LiAgPu2Se4 [P2/m]
functional: r2SCAN
mean Bader basin volume (Li): 4.2 Å³
mean Bader basin volume (Ag): 20.2 Å³
mean Bader basin volume (Pu): 21.4 Å³
mean Bader basin volume (Se): 32.6 Å³

KO4H4F [Pbca]
functional: r2SCAN
energy above hull: 192 meV/atom
cohesive energy: 3.28 eV/atom
density: 2.09 g/cm³

Tl2TaBr4Cl2 [C2/m]
functional: r2SCAN+rVV10
sizes of spin moments (with spin-orbit coupling, Ta): 0.50 μB

BaAuF [Cmcm]
functional: r2SCAN+rVV10
remark: elastically unstable
density: 8.19 g/cm³